[DFT-PBEsol] cubic boron nitride, interstitial Fe diffusion, path: the lowest for long-range travel, charge 0 (remark: a rival form or path lies close; not checked against measurements): activation volume for migration (positive when the barrier increases with pressure) = 1.1 Å^3, strain derivative of the migration barrier for biaxial strain in the (001) plane (tensile positive), minimum over orientations = -102 meV/%, highest slope of migration energy vs. tensile biaxial strain in the (001) plane among hop orientations = 28 meV/%, smallest signed change in migration barrier per unit tensile strain over all orientations, uniaxial stress along [110] = -212 meV/%, (∂E_m/∂ε)_max over orientations, uniaxial stress along [110], tension positive = 118 meV/%